1. orthorhombic TaCu3Se2S2 in Cmm2: PBEsol+U (remark: doubtful: it includes the strain energy of another functional's geometry) energy of mixing from Cu3TaSe4 and Cu3TaS4 in the P-43m structure -3.095 meV/atom